Simulation summary

- reaction AlH3(N(CH3)3)* → AlH3* + N(CH3)3* on Al/Ni-terminated NiAl(110) precovered with 2.4 acac per nm², 1.64 nm² cell, acac: acetylacetonate: rev-vdW-DF2 (remark: this method missed its lab check on clean surfaces' barriers) activation barrier from the adsorbed reactant 0.49 eV, energy of the transition state relative to the gas-phase reactant -1.30 eV
- the reaction CH2CHCHC* → CHCHCHC* + H* on Si-terminated tetragonal WSi2(112): rev-vdW-DF2 (remark: this method missed its lab check; the surface itself rearranges) activation barrier from the adsorbed reactant 1.44 eV